{"formula": "manganese gallium arsenide (Mn₃GaAs)", "sg": "P4/nmm, tetragonal", "xc": "r2SCAN", "minimum plasma frequency over all directions [eV]": 2.04, "maximum plasma frequency over all directions [eV]": 2.28, "rms electron velocity at the Fermi level [10⁵ m/s]": 2.27, "resistivity scaling figure of merit ρ0 × λ [10⁻¹⁶ Ω m²]": 24.7, "resistivity–mean free path product along the most favorable axis [10⁻¹⁶ Ω m²]": 23.5, "highest ρλ among the transport axes [10⁻¹⁶ Ω m²]": 27.5}
{"formula": "LiNi2O4", "sg": "Fd-3m", "xc": "r2SCAN", "minimum plasma frequency over all directions [eV]": 1.97, "maximum plasma frequency over all directions [eV]": 1.97, "rms electron velocity at the Fermi level [10⁵ m/s]": 1.68, "resistivity scaling figure of merit ρ0 × λ [10⁻¹⁶ Ω m²]": 23.8, "resistivity–mean free path product along the most favorable axis [10⁻¹⁶ Ω m²]": 23.8, "highest ρλ among the transport axes [10⁻¹⁶ Ω m²]": 23.8}
{"formula": "gadolinium nickel antimonide (Gd₂NiSb₄)", "sg": "P-4m2, tetragonal", "xc": "r2SCAN+rVV10", "minimum plasma frequency over all directions [eV]": 1.43, "maximum plasma frequency over all directions [eV]": 4.28, "rms electron velocity at the Fermi level [10⁵ m/s]": 5.58, "resistivity scaling figure of merit ρ0 × λ [10⁻¹⁶ Ω m²]": 22.2, "resistivity–mean free path product along the most favorable axis [10⁻¹⁶ Ω m²]": 15.8, "highest ρλ among the transport axes [10⁻¹⁶ Ω m²]": 116.2}
{"formula": "intermetallic Hf₉Os₇Hg₂Bi₂", "sg": "P4mm, tetragonal", "xc": "r2SCAN+rVV10", "minimum plasma frequency over all directions [eV]": 0.36, "maximum plasma frequency over all directions [eV]": 3.92, "rms electron velocity at the Fermi level [10⁵ m/s]": 4.99, "resistivity scaling figure of merit ρ0 × λ [10⁻¹⁶ Ω m²]": 26.7, "resistivity–mean free path product along the most favorable axis [10⁻¹⁶ Ω m²]": 17.8, "current spin polarization P (majority minus minority) [%]": 0.0}
{"formula": "intermetallic LuCoZnGa₄", "sg": "P4/mmm, tetragonal", "xc": "r2SCAN", "minimum plasma frequency over all directions [eV]": 3.84, "maximum plasma frequency over all directions [eV]": 5.21, "rms electron velocity at the Fermi level [10⁵ m/s]": 6.64, "resistivity scaling figure of merit ρ0 × λ [10⁻¹⁶ Ω m²]": 14.7, "resistivity–mean free path product along the most favorable axis [10⁻¹⁶ Ω m²]": 12.4, "highest ρλ among the transport axes [10⁻¹⁶ Ω m²]": 23.1}
{"formula": "lanthanum iridium silicide (LaIrSi₃)", "sg": "I4mm, tetragonal", "xc": "r2SCAN", "minimum plasma frequency over all directions [eV]": 4.00, "maximum plasma frequency over all directions [eV]": 4.08, "rms electron velocity at the Fermi level [10⁵ m/s]": 6.03, "resistivity scaling figure of merit ρ0 × λ [10⁻¹⁶ Ω m²]": 19.2, "resistivity–mean free path product along the most favorable axis [10⁻¹⁶ Ω m²]": 17.8, "highest ρλ among the transport axes [10⁻¹⁶ Ω m²]": 20.0}
{"formula": "Pt2Te3", "sg": "R-3m", "xc": "r2SCAN", "minimum plasma frequency over all directions [eV]": 2.45, "maximum plasma frequency over all directions [eV]": 4.17, "rms electron velocity at the Fermi level [10⁵ m/s]": 6.94, "resistivity scaling figure of merit ρ0 × λ [10⁻¹⁶ Ω m²]": 26.2, "resistivity–mean free path product along the most favorable axis [10⁻¹⁶ Ω m²]": 20.5, "highest ρλ among the transport axes [10⁻¹⁶ Ω m²]": 58.5}
{"formula": "yttrium aluminum silicide (Y₂AlSi₂)", "sg": "Immm, orthorhombic", "xc": "r2SCAN", "minimum plasma frequency over all directions [eV]": 3.11, "maximum plasma frequency over all directions [eV]": 5.10, "rms electron velocity at the Fermi level [10⁵ m/s]": 5.20, "resistivity scaling figure of merit ρ0 × λ [10⁻¹⁶ Ω m²]": 17.7, "resistivity–mean free path product along the most favorable axis [10⁻¹⁶ Ω m²]": 11.8, "highest ρλ among the transport axes [10⁻¹⁶ Ω m²]": 26.1}
{"formula": "lanthanum platinum silicide (La₂PtSi₂)", "sg": "C2/m, monoclinic", "xc": "r2SCAN", "minimum plasma frequency over all directions [eV]": 1.49, "maximum plasma frequency over all directions [eV]": 2.11, "rms electron velocity at the Fermi level [10⁵ m/s]": 2.76, "resistivity scaling figure of merit ρ0 × λ [10⁻¹⁶ Ω m²]": 41.5, "resistivity–mean free path product along the most favorable axis [10⁻¹⁶ Ω m²]": 34.6, "highest ρλ among the transport axes [10⁻¹⁶ Ω m²]": 61.1}
{"formula": "intermetallic VFe₄Al₈", "sg": "I4/mmm, tetragonal", "xc": "r2SCAN", "minimum plasma frequency over all directions [eV]": 3.38, "maximum plasma frequency over all directions [eV]": 3.51, "rms electron velocity at the Fermi level [10⁵ m/s]": 4.15, "resistivity scaling figure of merit ρ0 × λ [10⁻¹⁶ Ω m²]": 20.1, "resistivity–mean free path product along the most favorable axis [10⁻¹⁶ Ω m²]": 18.1, "highest ρλ among the transport axes [10⁻¹⁶ Ω m²]": 21.2}
{"formula": "barium copper sulfide (Ba₄Cu₂S₃)", "sg": "P-3m1, trigonal", "xc": "r2SCAN", "minimum plasma frequency over all directions [eV]": 0.12, "maximum plasma frequency over all directions [eV]": 1.14, "rms electron velocity at the Fermi level [10⁵ m/s]": 2.13, "resistivity scaling figure of merit ρ0 × λ [10⁻¹⁶ Ω m²]": 136.1, "resistivity–mean free path product along the most favorable axis [10⁻¹⁶ Ω m²]": 92.0, "current spin polarization P (majority minus minority) [%]": 0.0}
{"formula": "NbSiSe", "sg": "P4/nmm, tetragonal", "xc": "r2SCAN+rVV10", "minimum plasma frequency over all directions [eV]": 1.78, "maximum plasma frequency over all directions [eV]": 4.49, "rms electron velocity at the Fermi level [10⁵ m/s]": 5.23, "resistivity scaling figure of merit ρ0 × λ [10⁻¹⁶ Ω m²]": 18.2, "resistivity–mean free path product along the most favorable axis [10⁻¹⁶ Ω m²]": 13.1, "highest ρλ among the transport axes [10⁻¹⁶ Ω m²]": 82.8}
{"formula": "yttrium antimonide (YSb)", "sg": "P6₃/mmc, hexagonal", "xc": "r2SCAN+rVV10", "minimum plasma frequency over all directions [eV]": 1.42, "maximum plasma frequency over all directions [eV]": 1.89, "rms electron velocity at the Fermi level [10⁵ m/s]": 5.52, "resistivity scaling figure of merit ρ0 × λ [10⁻¹⁶ Ω m²]": 94.2, "resistivity–mean free path product along the most favorable axis [10⁻¹⁶ Ω m²]": 82.0, "highest ρλ among the transport axes [10⁻¹⁶ Ω m²]": 134.3}
{"formula": "yttrium rhodium platinum silicide (Y₂Rh₃PtSi₄)", "sg": "Ibam, orthorhombic", "xc": "r2SCAN", "minimum plasma frequency over all directions [eV]": 3.00, "maximum plasma frequency over all directions [eV]": 4.10, "rms electron velocity at the Fermi level [10⁵ m/s]": 4.47, "resistivity scaling figure of merit ρ0 × λ [10⁻¹⁶ Ω m²]": 20.8, "resistivity–mean free path product along the most favorable axis [10⁻¹⁶ Ω m²]": 15.8, "highest ρλ among the transport axes [10⁻¹⁶ Ω m²]": 27.3}
{"formula": "intermetallic LuHfCu₃Al", "sg": "P6₃mc, hexagonal", "xc": "r2SCAN", "minimum plasma frequency over all directions [eV]": 2.97, "maximum plasma frequency over all directions [eV]": 3.87, "rms electron velocity at the Fermi level [10⁵ m/s]": 2.97, "resistivity scaling figure of merit ρ0 × λ [10⁻¹⁶ Ω m²]": 15.3, "resistivity–mean free path product along the most favorable axis [10⁻¹⁶ Ω m²]": 11.9, "highest ρλ among the transport axes [10⁻¹⁶ Ω m²]": 17.9}
{"formula": "Th3SiAs2", "sg": "P4/nmm", "xc": "r2SCAN", "minimum plasma frequency over all directions [eV]": 3.02, "maximum plasma frequency over all directions [eV]": 4.07, "rms electron velocity at the Fermi level [10⁵ m/s]": 5.69, "resistivity scaling figure of merit ρ0 × λ [10⁻¹⁶ Ω m²]": 20.8, "resistivity–mean free path product along the most favorable axis [10⁻¹⁶ Ω m²]": 17.6, "highest ρλ among the transport axes [10⁻¹⁶ Ω m²]": 32.7}